| crystal | symmetry | case | method | remark | result |
|---|---|---|---|---|---|
| Sc$_{2}$CuC$_{2}$ | No. 12 | -3% axial strain along [001] at fixed cross-section | r²SCAN | - | density of states within about 0.2 eV of the Fermi level 0.349 states/eV per atom; energy relative to the unstrained cell 6.139 meV/atom; uniaxial stress, positive in tension -4.679 GPa |
| Cd$_{3}$In$_{2}$Al | No. 65 | biaxial ε$_{∥}$ = -2.4%, (001) plane | r²SCAN | - | density of states within about 0.2 eV of the Fermi level 0.339 states/eV per atom; mean in-plane stress, positive in tension -2.013 GPa |
| Ba$_{2}$CuO$_{3}$ | No. 71 | biaxial ε$_{∥}$ = +3.6%, (001) plane | PBEsol | - | density of states within about 0.2 eV of the Fermi level 0.118 states/eV per atom; energy relative to the unstrained cell 17.84 meV/atom; mean in-plane stress, positive in tension 4.642 GPa |
| NbIr$_{3}$Al$_{2}$ | No. 123 | - | HSE06 | - | density of states within about 0.2 eV of the Fermi level 0.193 states/eV per atom |
| PtPdHgIn | Pmmm | at 4 GPa | r²SCAN | - | density of states within about 0.2 eV of the Fermi level 0.405 states/eV per atom; mean Fermi velocity 7.276 10⁵ m/s |
| CsDyO$_{2}$ | No. 166 | cell parameters taken from RbDyO$_{2}$ | PBEsol+SOC | doubtful: the run may have ended in a false, metastable or unconverged electronic or spin state | density of states within about 0.2 eV of the Fermi level 1.212 states/eV per atom; largest orbital moment on one atom, in size 2.761 μB |
| fluorite-type lead dioxide | - | - | PBEsol | - | density of states within about 0.2 eV of the Fermi level 0.284 states/eV per atom; mean Fermi velocity 2.151 10⁵ m/s; energy relative to the rutile structure 79.99 meV/atom |
| WTi5Al2 | P-4m2 | - | BEEF-vdW | - | density of states within about 0.2 eV of the Fermi level 1.450 states/eV per atom; spin polarisation near the Fermi level 6.09 %; largest spin moment on one atom 0.240 μB |
| Cu2NiSn | R3m | at 2.5 GPa | HSE06 | - | density of states within about 0.2 eV of the Fermi level 0.309 states/eV per atom |
| Ni$_{3}$Cu$_{5}$ | No. 99 | - | WC | - | density of states within about 0.2 eV of the Fermi level 0.917 states/eV per atom |
| U$_{3}$Os$_{2}$NiAl$_{3}$ | No. 189 | - | r²SCAN | - | density of states within about 0.2 eV of the Fermi level 1.039 states/eV per atom; spin polarisation near the Fermi level 48.72 %; largest spin moment on one atom 1.779 μB |
| Ca$_{2}$Fe$_{2}$Cu | No. 71 | - | PBEsol+SOC | not the ground state | density of states within about 0.2 eV of the Fermi level 1.121 states/eV per atom; largest spin moment on one atom 2.281 μB; largest orbital moment on one atom, in size 0.059 μB |